a rutile cell of 8 TiO2 formula units with 2 Ti replaced with Al and 1 O atom removed (lowest-energy arrangement considered, +2% biaxial epitaxial strain, (001) film, space group Cm, No. 8, ideal rutile axes ordered a ≤ b) was studied in PBEsol (remark: not checked against measurements; the cell is polar, so this may be a frozen ferroelectric's response; undoped rutile TiO2 comes out much too soft; includes local shifts around the defects), where its ionic polarisation (point-charge model, formal valences) equals 16.0 μC/cm².
a (110) superlattice of perovskite SrTiO3 and LaScO3 (1 and 1 cation planes in turn, stress-free, space group P21, pseudocubic axes a ≤ b) was studied in LDA (remark: not checked against measurements; the cell is polar, so this may be a frozen ferroelectric's response; omits the quantum motion that keeps real SrTiO3 non-polar), where its ionic polarisation (point-charge model, formal valences) equals 8.0 μC/cm².
a SrTiO3–CaTiO3 perovskite superlattice with (111) orientation (1 and 1 cation planes in turn, stress-free, space group Pmn21, pseudocubic axes a ≤ b ≤ c) was studied in r2SCAN+rVV10 (remark: not checked against measurements; the cell is polar, so this may be a frozen ferroelectric's response; omits the quantum motion that keeps real SrTiO3 non-polar), where its ionic polarisation (point-charge model, formal valences) equals 8.8 μC/cm².
Within r2SCAN+rVV10, perovskite SrTiO3 with 1 La and 1 Li both substituting for Sr per 8 formula units (lowest arrangement found, stress-free, space group Amm2, pseudocubic axes a ≤ b ≤ c) (remark: not checked against measurements; the cell is polar, so this may be a frozen ferroelectric's response; omits the quantum motion that keeps real SrTiO3 non-polar; includes local shifts around the defects) is found to have an ionic polarisation (point-charge model, formal valences) of 22.7 μC/cm².
BaTiO3 (perovskite) ((111) film clamped to the lattice of SrRuO3, space group R3m, pseudocubic axes a ≤ b ≤ c) was studied in r2SCAN+rVV10 (remark: not checked against measurements; the cell is polar, so this may be a frozen ferroelectric's response), where its ionic polarisation (point-charge model, formal valences) equals 18.8 μC/cm².
Within r2SCAN+rVV10, SrTiO3 (perovskite) (I4cm phase, (001) film, biaxial strain of -0.5%, a ≤ b in pseudocubic notation) (remark: not checked against measurements; functionals disagree on whether it's polar; the cell is polar, so this may be a frozen ferroelectric's response; omits the quantum motion that keeps real SrTiO3 non-polar) is found to have an ionic polarisation (point-charge model, formal valences) of 7.9 μC/cm².
Within PBEsol, rutile-structured TiO2 ((100) film at +2% biaxial strain, space group Pnn2, the ideal rutile cell's axes) (remark: not checked against measurements; functionals disagree on how polar it is; the cell is polar, so this may be a frozen ferroelectric's response; undoped rutile TiO2 comes out much too soft) is found to have an ionic polarisation (point-charge model, formal valences) of 24.0 μC/cm².
anatase TiO2 with 3 Sc for Ti and 1 interstitial Sc in 12 formula units (lowest arrangement found, stress-free, space group P1, the ideal anatase cell's axes a ≤ b) was studied in r2SCAN+rVV10 (remark: not checked against measurements; the cell is polar, so this may be a frozen ferroelectric's response; includes local shifts around the defects), where its ionic polarisation (point-charge model, formal valences) equals 5.8 μC/cm².
a SrTiO3–SrZrO3 perovskite superlattice with (110) orientation (period of 1 + 1 cation layers, stress-free P21 structure, a ≤ b in pseudocubic notation) was studied in PBEsol (remark: not checked against measurements; the cell is polar, so this may be a frozen ferroelectric's response; omits the quantum motion that keeps real SrTiO3 non-polar), where its ionic polarisation (point-charge model, formal valences) equals 16.2 μC/cm².
perovskite SrTiO3 with 1 Ba for Sr in 4 formula units ((111) film at -2% biaxial strain, space group Pm, pseudocubic axes a ≤ b ≤ c) was studied in PBEsol (remark: not checked against measurements; functionals disagree on how polar it is; for one orientation of the dopants; the cell is polar, so this may be a frozen ferroelectric's response; omits the quantum motion that keeps real SrTiO3 non-polar; includes local shifts around the defects), where its ionic polarisation (point-charge model, formal valences) equals 10.9 μC/cm².
perovskite CaTiO3 ((111) film at 0% biaxial strain, space group Pnma, pseudocubic axes a ≤ b ≤ c) was studied in LDA (remark: not checked against measurements; functionals disagree on whether it's polar), where its ionic polarisation (point-charge model, formal valences) equals 0.0 μC/cm².
a (001)-oriented TiO2/GeO2 superlattice in the rutile structure (period of 3 + 1 cation planes, relaxed to zero stress, Amm2 symmetry, axes referred to ideal rutile with a ≤ b) was studied in r2SCAN+rVV10 (remark: not checked against measurements; the cell is polar, so this may be a frozen ferroelectric's response; undoped rutile TiO2 comes out much too soft), where its ionic polarisation (point-charge model, formal valences) equals 13.4 μC/cm².